Q: What does DFT (r2SCAN) give for wz-ZnO with a cation-site Cd concentration of 8.33% ((0001) film, +2% epitaxial strain, one Zn44Cd4O48 SQS supercell) (remark: not checked against measurements)?
A: The ε⊥(0) relative to c at fixed strain is 9.53 and the ε∥(0) for E ∥ c at fixed strain is 10.54.